DFT results

Calculations on the Sc5Ru4In (110) surface (#123) (film thickness 4.5 Å) with r2SCAN+D3(BJ)-ATM yield a WF of 3.5 eV. Calculations on the ScPtGe (001) surface (#62) (film thickness 11.1 Å) with DFT (PBEsol) yield a WF of 3.5 eV. With PET-MAD-S 1.6 (machine-learned potential), we obtain for Au3Cu (#166) a formation enthalpy of 0.0 eV/atom. When Au3Cu (phase not stated) is measured, the formation enthalpy is -16.1 kJ/mol, or -0.0417 eV/atom (298 K). With vdW-DF2, we obtain for a neutral As-on-Al antisite (next to 1 As and 3 P) in In4Al4P3As5 (Cm) (32-atom cell, from the pure elements) (remark: doubtful: it includes the strain energy of another functional's geometry) an E_form of 3.1 eV. Calculations on the neutral Cl vacancy (VCl) in a sheet of AsSeCl (supercell size: 36 atoms) with DFT (r2SCAN) (remark: doubtful) yield a total spin moment per cell of 1 μB. With SevenNet-l3i5+D3(BJ) (machine-learned potential), we obtain for K2CdP2O7 (C2/c) a formation enthalpy of -2.2 eV/atom. Calculations on neutral interstitial C (C_i) in Sr8AuAs5 (#82) (28-atom cell, chemical potentials of the pure elements) with DFT (LDA) (remark: doubtful: it includes the strain energy of another functional's geometry) yield an E_form of 3.1 eV. Calculations on the AuAg5Zn6 (100) surface (#12) (film thickness 20.3 Å) with SG4 yield an electronic density of states near the Fermi level (within about 0.2 eV) of 0.291 states/eV per atom. With PET-OMat-S (machine-learned potential), we obtain for TaCo2B4 (#71) a K_0 of 293 GPa. Calculations on the (100) surface of V8Ni (I4/mmm) (8.7 Å film) with hybrid DFT (HSE06) (remark: doubtful: the cells may be in different spin or electronic states, so their differences needn't come from the stated change) yield a WF of 3.7 eV. Calculations on Cs2AcYTe4 (#44) with MS0 (remark: doubtful: it includes the strain energy of another functional's geometry) yield a formation enthalpy of -1.6 eV/atom. With DFT (r2SCAN), we obtain for SrRhZnIn (#160) an electronic density of states near the Fermi level (within about 0.2 eV) of 0.657 states/eV per atom and an average electron speed at the Fermi level of 3.583 10⁵ m/s. Calculations on the (11-20) surface of InAl2BAs4 (R3m) (3.9 Å film) with hybrid DFT (HSE06) yield an ionisation energy of 5.7 eV. Calculations on the (11-20) surface of MnFeCoNi (P3m1) (4.9 Å film) with DFT (r2SCAN) (remark: doubtful) yield a WF of 4.0 eV. With DFT (PBEsol), we obtain for Fe at the Co position (FeCo) (site 2 of 4) in Zr3Co8In (#156) (1 out of 24) a substitutional energy of 0.1 eV. Calculations on the LaYRuCu (110) surface (#216) (film thickness 9.8 Å) with hybrid DFT (HSE06) (remark: doubtful) yield an electronic density of states near the Fermi level (within about 0.2 eV) of 0.595 states/eV per atom. With PET-MAD-S 1.6 (machine-learned potential), we obtain for a neutral Ti-on-Hf antisite in HfTi5N6 (P4/mmm) (48-atom cell, from the pure elements) an E_form of -0.3 eV. Calculations on Ba6MoWO12 (#148) with DFT (PBEsol) yield an ε_s of 18. With DD-r2SCANH, we obtain for Ga8Te3Se4S (#6) a calculated widest band gap in the vicinity of the Fermi level of 1.699 eV and a calculated energy separation between the highest filled and lowest empty states of 1.699 eV. Calculations on the neutral Ti vacancy (VTi) (site 2 of 3) in HfTi6SiC4 (#187) (supercell size: 48 atoms) with DFT (PBEsol) yield an electronic density of states near the Fermi level (within about 0.4 eV) of 0.452 states/eV per atom. Calculations on Re substituting for W in wolframite-type MgWO4 (P2/c) (1 in 4) with DD-r2SCANH yield a calculated energy separation between the highest filled and lowest empty states of 2.831 eV and a total spin moment per cell of 1 μB. Calculations on a neutral F vacancy in Li2HfF6 (P-31m) (27-atom cell) with hybrid DFT (HSE06) yield a mean radial shift ⟨Δr⟩ of the defect's first neighbours (negative if inward) of 0.064 Å and a largest atomic shift in the host crystal of 0.094 Å. With r2SCAN+rVV10, we obtain for S at the Te position (STe) in stannite-type Cu2HgSiTe4 (1 out of 16) a substitutional energy of -0.6 eV. Calculations on S at the O position (SO) (next to 1 Ti) in K2Ti2O5 (#12) (1 out of 20) with SevenNet-l3i5 (machine-learned potential) yield a substitutional energy of 2.5 eV. Calculations on Cd3Zn2Se2Te3 (#44) with PET-OMAD-S (machine-learned potential) yield a volume per atom of 29 Å³/atom. Calculations on a neutral native B interstitial (B_i) in CaFeB (#129) (supercell size: 24 atoms) with DFT (r2SCAN) yield a largest atomic shift in the host crystal of 0.470 Å. With OFR2, we obtain for Sn at the In position (SnIn) (site 1 of 4) in Mg2In9Ga (#123) (11.1% Sn doping) an electronic density of states near the Fermi level (within about 0.4 eV) of 0.499 states/eV per atom. Calculations on a neutral O vacancy (site 1 of 3) in Ni3Se4O10Cl2 (C2/m) (38-atom cell, from the pure elements) with DFT (PBEsol) (remark: not the ground state) yield an E_form of 1.5 eV. With DFT (LDA), we obtain for the (111) surface of Sc6Sn2O (Fm-3m) (15.3 Å film) (remark: doubtful: it includes the strain energy of another functional's geometry) a specific surface energy of 1.5 J m⁻². With PET-OMat-S+D3(BJ) (machine-learned potential), we obtain for Sc2CrH6 (#225) a volume per atom of 8 Å³/atom. With hybrid DFT (HSE06), we obtain for the Ti3Se (010) surface (#63) (film thickness 14.1 Å) a WF of 3.7 eV. With hybrid DFT (HSE06), we obtain for the (100) surface of HfRh2Al5 (I4/mmm) (10.1 Å film) a calculated band gap of 0.0 eV.